Computed values

Within revPBE+D3(BJ), B3As2Sb (Imm2) (at the lattice parameters of B3P2Sb) is found to have an elastic Debye temperature θ_D of 644.2 K. Within DFT-PBEsol, CrN (I4/mmm) is found to have an elastic Debye temperature θ_D of 765.9 K. Within DFT-PBEsol, fcc Pt is found to have an elastic Debye temperature θ_D of 240.0 K. Experimentally, it has a Debye temperature of 225 K (fcc, 298 K). In2ScAlN4 (Cm) was studied in DFT-PBE, where its elastic Debye temperature θ_D equals 459.8 K. Within PET-OMat-S (machine-learned potential), In7AlAs6Sb2 (Pm) is found to have an elastic Debye temperature θ_D of 228.5 K. Within DFT-PBEsol, CaSrZr2O6 (Cmmm) is found to have an elastic Debye temperature θ_D of 601.5 K. InGaAlSb3 (P63mc) was studied in DFT-r2SCAN, where its elastic Debye temperature θ_D equals 245.8 K. Within DFT-PBEsol, γ-TiAl is found to have an elastic Debye temperature θ_D of 564.3 K. Ag2ZnSnS4 (I-42m) was studied in SevenNet-0 (machine-learned potential), where its elastic Debye temperature θ_D equals 199.5 K. Within DFT-r2SCAN, CsCd4P3 (R-3m) is found to have an elastic Debye temperature θ_D of 237.1 K. TiMoC2 (P4/mmm) was studied in DFT-r2SCAN, where its elastic Debye temperature θ_D equals 863.1 K. Within DFT-PBEsol, InGa2As2Sb (Imm2) (remark: doubtful) is found to have an elastic Debye temperature θ_D of 267.4 K. Within DFT-r2SCAN, NbTiN2 (P4/mmm) (at the lattice parameters of HfTiN2) is found to have an elastic Debye temperature θ_D of 722.6 K. Within PET-OMat-S (machine-learned potential), GaAl2AsSb2 (Pm) is found to have an elastic Debye temperature θ_D of 289.4 K. HgO (P3121) was studied in DFT-PBE, where its elastic Debye temperature θ_D equals 124.6 K. Within DFT-PBEsol, Mg4SeTe3 (P-4m2) is found to have an elastic Debye temperature θ_D of 193.5 K. In2GaAlSb4 (Cm) was studied in PET-OMat-S (machine-learned potential), where its elastic Debye temperature θ_D equals 214.9 K. hexagonal GaP was studied in DFT-PBE, where its elastic Debye temperature θ_D equals 423.7 K. When GaP (F-43m) is measured, the Debye temperature is 446 K (300 K). NaThCuS3 (Cmcm) was studied in DFT-PBEsol, where its elastic Debye temperature θ_D equals 221.2 K. K2TaNbO6 (Fm-3m) was studied in MACE-MPA-0 (machine-learned potential), where its elastic Debye temperature θ_D equals 609.4 K. HfSe2 (Pa-3) was studied in PBE+D3(BJ), where its elastic Debye temperature θ_D equals 235.7 K. β-Co was studied in DFT-r2SCAN, where its elastic Debye temperature θ_D equals 520.1 K. In experiments on it, the Debye temperature is 410 K (cubic). body-centered tetragonal Sn (I4/mmm) was studied in DFT-r2SCAN, where its elastic Debye temperature θ_D equals 137.6 K. As measured, Sn (white, I41/amd) has a Debye temperature of 195 K. HfVSiGe (Cm) was studied in PET-OMAD-S (machine-learned potential), where its elastic Debye temperature θ_D equals 296.5 K.